Computed values

Compound, Symmetry, Case, Theory, Remark, Result
Ta2VSnSe8, P3m1, -3% uniaxial strain along [11-20], rev-vdW-DF2, -, N(E) within ~0.4 eV of EF 0.522 states/eV per atom; spin polarization around the Fermi energy 23.52 %; maximum spin magnetic moment on a single atom 1.189 μB; strain energy Es 7.377 meV atom⁻¹; uniaxial stress (tension positive) -3.300 GPa
Pd8AuGe2, C2/m, -3% biaxial strain in the (001) plane, r2SCAN, -, N(E) within ~0.4 eV of EF 0.420 states/eV per atom; strain energy Es 15.50 meV atom⁻¹; average in-plane stress (tensile positive) -4.975 GPa
Nb2CoLaO7Br, "P4/mmm, No. 123", +0.75% (001) biaxial strain, r2SCAN, -, N(E) within ~0.4 eV of EF 0.242 states/eV per atom; spin polarization around the Fermi energy -95.65 %; maximum spin magnetic moment on a single atom 2.639 μB; strain energy Es 0.981 meV atom⁻¹; average in-plane stress (tensile positive) 1.592 GPa
AlBNP, "P3m1, No. 156", -, r2SCAN+rVV10, -, N(E) within ~0.4 eV of EF 0.135 states/eV per atom
ordered NbSe0.75S1.25, "Cm, No. 8", Cm atomic arrangement with 58% mixed pairs, LDA, -, N(E) within ~0.4 eV of EF 0.544 states/eV per atom
CrBiS2, R-3m, -, PBEsol, -, N(E) within ~0.4 eV of EF 0.244 states/eV per atom; maximum spin magnetic moment on a single atom 2.673 μB
scandium nickel germanide (Sc2Ni2Ge3), "Cmcm, No. 63", -, r2SCAN+rVV10, -, N(E) within ~0.4 eV of EF 0.434 states/eV per atom
Sr4Pd8Bi3Sb, Fmm2, -1.5% biaxial strain in the (010) plane, r2SCAN, -, N(E) within ~0.4 eV of EF 0.443 states/eV per atom; strain energy Es 3.308 meV atom⁻¹; average in-plane stress (tensile positive) -1.476 GPa
magnesium tantalum oxide (Mg2TaO3), "Immm, No. 71", fixed Mg2VO3 cell, LAK, "doubtful: a missing or small moment may come from starting with too little spin, or none", N(E) within ~0.4 eV of EF 0.295 states/eV per atom
intermetallic FeCu2, "P2_1/m, No. 11", -, BEEF-vdW, not the ground state, N(E) within ~0.4 eV of EF 1.007 states/eV per atom; maximum spin magnetic moment on a single atom 2.494 μB
Ni2Co3RuSi4, P2/m, -, OFR2, -, N(E) within ~0.4 eV of EF 0.651 states/eV per atom
La8Sb3As2S3, "C2/m, No. 12", under uniaxial strain of -0.5% in the [001] direction, optB88-vdW, -, N(E) within ~0.4 eV of EF 0.398 states/eV per atom
intermetallic Fe3CoNi12, "P4/mmm, No. 123", -, r2SCAN, -, N(E) within ~0.4 eV of EF 0.730 states/eV per atom; spin polarization around the Fermi energy -61.85 %; arithmetic mean of the Voigt and Reuss shear moduli 104.1 GPa; Young's modulus E in the Hill approximation 268.6 GPa; elastic stiffness c11 292.0 GPa; elastic stiffness c12 184.5 GPa
C6H8As2O4, P21/c, -, r2SCAN+D3(BJ), -, N(E) within ~0.4 eV of EF 0.034 states/eV per atom
barium nickel oxide (BaNi4O8), "R-3m, No. 166", -, AM05, -, N(E) within ~0.4 eV of EF 0.638 states/eV per atom; spin polarization around the Fermi energy 38.36 %; maximum spin magnetic moment on a single atom 1.030 μB
Ti6C5Se, "C2/m, No. 12", -, LAK, -, N(E) within ~0.4 eV of EF 0.291 states/eV per atom
lead sulfide (Pb6S5), "C2/m, No. 12", -, PBEsol, -, N(E) within ~0.4 eV of EF 0.206 states/eV per atom
gadolinium aluminum oxide (Gd3AlO), "P-4m2, No. 115", -, vdW-DF-cx+U, -, N(E) within ~0.4 eV of EF 0.514 states/eV per atom; maximum spin magnetic moment on a single atom 6.978 μB
intermetallic Nb2MoAl, "Fm-3m, No. 225", -, MS1, -, N(E) within ~0.4 eV of EF 0.855 states/eV per atom
Cd6Se5Te, P-3m1, -, PBEsol, -, N(E) within ~0.4 eV of EF 0.237 states/eV per atom
magnesium gold phosphide (MgAu4P2), "P4_2/mnm, No. 136", -, PBEsol, -, N(E) within ~0.4 eV of EF 0.197 states/eV per atom
intermetallic FeIr4, "C2/m, No. 12", -3% biaxial (001) strain at constant perpendicular cell length, PBEsol, -, N(E) within ~0.4 eV of EF 0.948 states/eV per atom; maximum spin magnetic moment on a single atom 1.856 μB; strain energy Es 65.47 meV atom⁻¹; average in-plane stress (tensile positive) -27.88 GPa
Sn5Ge10Pb, "P3m1, No. 156", -, rMS-RPBEl, -, N(E) within ~0.4 eV of EF 0.120 states/eV per atom
Ge5Si2C7, R3m, -, rev-vdW-DF2, -, N(E) within ~0.4 eV of EF 0.177 states/eV per atom
vanadium oxide (VO), "R-3m, No. 166", initial symmetry C2/m, r2SCAN, -, N(E) within ~0.4 eV of EF 0.646 states/eV per atom; ΔE relative to R-3m 0.42 meV atom⁻¹
strontium iron rhodium arsenide (SrFeRhAs2), "F222, No. 22", "chemically ordered, F222", r2SCAN, -, N(E) within ~0.4 eV of EF 0.443 states/eV per atom; energy relative to the ordered I-4m2 structure -27.75 meV atom⁻¹
Cr8N, P42/mnm, on the lattice of V8N, HSE06, -, N(E) within ~0.4 eV of EF 0.590 states/eV per atom
intermetallic PuCd3, "Pm-3m, No. 221", -, PBEsol+SOC, not the ground state, N(E) within ~0.4 eV of EF 2.107 states/eV per atom; maximum spin magnetic moment on a single atom 5.094 μB; largest orbital moment magnitude on any atom 2.919 μB
intermetallic MnFePtCo, "Imm2, No. 44", "-3.6% strain along the [100] axis, no transverse cell relaxation", PBEsol, -, N(E) within ~0.4 eV of EF 1.285 states/eV per atom; maximum spin magnetic moment on a single atom 2.316 μB; strain energy Es 14.93 meV atom⁻¹; uniaxial stress (tension positive) -12.04 GPa
Fe3Si4, C2/m, spins ferromagnetic, PBEsol, -, N(E) within ~0.4 eV of EF 0.874 states/eV per atom; spin polarization around the Fermi energy -3.48 %; maximum spin magnetic moment on a single atom 0.364 μB
OsBa3Sb2O6, "P-3m1, No. 164", -, r2SCAN, -, N(E) within ~0.4 eV of EF 0.359 states/eV per atom
manganese tin selenide (MnSnSe4), "P2/m, No. 10", 90° spiral spin structure, HSE06, -, N(E) within ~0.4 eV of EF 0.175 states/eV per atom; maximum spin magnetic moment on a single atom 3.694 μB